r²SCAN run on LiNiPO4 (Pnma) finished: E_coh = 5.17 eV/atom
r2SCAN+rVV10 run on ScSI (Pmmn) finished: E_coh = 4.79 eV/atom
r²SCAN run on Ti5Sr2Ba3O15 (C2/m) finished: E_coh = 6.43 eV/atom
r²SCAN run on Mg7Si4O16H2 (C2) finished: E_coh = 5.63 eV/atom
r²SCAN run on Ba6Al4(B6O13)(B6O14)(BO3)2 (P-1) finished: E_coh = 6.56 eV/atom
r2SCAN+rVV10 run on Cu finished: E_coh = 4.13 eV/atom; vs observed: cohesive energy 338 kJ/mol (fcc)
r²SCAN run on α-WB finished: E_coh = 7.45 eV/atom; vs observed: cohesive energy 7.73 eV per atom (tetragonal, atomization energy from thermochemical data at 298 K)
r2SCAN+rVV10 run on SrN6 (Fddd) finished: E_coh = 4.68 eV/atom
r²SCAN run on Cs2MgSn3Se8 (P212121) finished: E_coh = 3.26 eV/atom
RPA run on AlBr3 (P2_1/c), geometry: r2SCAN-rVV10 finished: E_coh = 3.00 eV/atom; vs observed: cohesive energy 2.95 eV per atom (heats of formation)
r²SCAN run on Na2Zn3Se4O12 (C2/c) finished: E_coh = 3.71 eV/atom
r2SCAN+rVV10 run on cubic GeTe (Fm-3m) finished: E_coh = 3.30 eV/atom; vs observed: GeTe (R3m): cohesive energy 589 kJ/mol, or 3.05 eV per atom (heats of formation)
r2SCAN+rVV10 run on TaMn2 (P63/mmc) finished: E_coh = 5.20 eV/atom
r²SCAN run on tetragonal LuLiF4 finished: E_coh = 5.55 eV/atom
r²SCAN run on YbB6 (Pm-3m) finished: E_coh = 6.09 eV/atom
r2SCAN+rVV10 run on rutile NiF2 (P4_2/mnm) finished: E_coh = 4.50 eV/atom; vs observed: cohesive energy 4.26 eV per atom (heats of formation)